Computed values

compound, symmetry, case, functional, result
Mn4Ag3O8, Pmmn, -, PBE+U, volume per atom 13.7 Å³ per atom
cubic MgAg2In, "Fm-3m, no. 225", -4.5% uniaxial strain along [111], PBE+D3, calculated energy band gap 0.00 eV
monoclinic FeNiSi2, "P2_1, no. 4", +1% uniaxial strain along [100], PBE, unit cell dimension a 4.499 Å; cell parameter along the b axis 4.461 Å; c 4.450 Å; ρ 6.349 g/cm3; mean nearest-neighbour distance 2.311 Å; shortest Si–neighbor distance in the first coordination shell 2.289 Å
orthorhombic Fe7Pt8Pd, "Cmmm, no. 65", -, EAM (force field), min. optical phonon freq. at Γ (imag. as negative) 49.45 cm^-1